First-principles data

r2SCAN+rVV10 with HSE06 band edges run on MoO₃(100) [Pnma] covered by TbMg(100) [Pm-3m] (remark: this method failed a lab check: a barrier's change between two metals on one substrate; 4f levels left out) finished: barrier height ΦBn = 0.06 eV, barrier height ΦBp = 3.15 eV